r²SCAN run on Y3AgIn3Ge2 (#189) finished: CIELAB lightness = 78, a* value = -1, b* value = -3, CIE 1976 a,b chroma = 3
r²SCAN run on Y3Ir8In (R3m) finished: CIELAB lightness = 86, a* value = 0.00, b* value = 6, CIE 1976 a,b chroma = 6
r²SCAN run on La2In3Si (Pmm2) finished: CIELAB lightness = 73, a* value = 5, b* value = -1, CIE 1976 a,b chroma = 5
r²SCAN run on ScPt2Ga (#63) finished: CIELAB lightness = 76, a* value = 0.00, b* value = 5, CIE 1976 a,b chroma = 5